Computed values

[HSE06 on r²SCAN+rVV10 geometries] La-doped antipolar orthorhombic Pbca Hf₀.₅Zr₀.₅O₂ with 6.25% La on the cation sites and 1.56% charge-compensating O vacancies on the O sites, film constrained in plane to the (111) net of the polar phase, biaxially strained by -2%, own lowest-energy orientation, alloy modeled by one Hf₁₅Zr₁₅La₂O₆₃ SQS (remark: not checked against measurements): calculated VBM–CBM gap (counting any defect levels) = 5.0 eV
[r²SCAN+rVV10//rev-vdW-DF2] NbI₃ (space group P6₃/mcm) (remark: has imaginary modes; open d shells are described poorly without a U; on a k-mesh that can miss the band edges): calculated VBM–CBM gap = 0.2 eV